First-principles data

| formula | symmetry | system | theory | remark | effective mass of electrons [mₑ] |
|---|---|---|---|---|---|
| Tl$_{6}$TeO$_{6}$ | R$\bar{3}$ | - | GGA-PBE | - | 0.46 |
| Cd$_{2}$SnSiO$_{6}$ | R3 | - | AM05 | - | 0.21 |
| HfNiSi | F-43m | - | GGA-PBE | - | 0.63 |
| Y$_{2}$ScInN$_{4}$ | R3m | under biaxial strain of +0.5% in the (11$\bar{2}$0) plane | GGA-PBE | doubtful | 0.38 |
| Mg2CdZnSe4 | Pm | - | GGA-PBEsol | - | 0.12 |
| Cd$_{4}$Zn$_{2}$SeS$_{5}$ | P3m1 | - | LDA | - | 0.11 |
| CdZnSSe | Pmm2 | under biaxial strain of +0.8% in the (001) plane | GGA-PBE | - | 0.10 |
| anti-CdCl2-type Cs$_{2}$O | - | under biaxial strain of -1.5% in the (0001) plane | GGA-PBEsol | - | 0.35 |
| Pb$_{6}$SiO$_{8}$ | P6$_{3}$mc | - | GGA-PBEsol | - | 0.39 |
| CuGaBr$_{4}$ | P2/m | - | PBE+D3(BJ) | doubtful: the gap is so narrow that the bands may be inverted | 1.28 |
| HgMnTe$_{2}$ | Cm | - | PBE+U | doubtful: the gap is so narrow that the bands may be inverted | 0.04 |
| SnZrN$_{2}$ | Ima2 | - | GGA-PBE | - | 0.43 |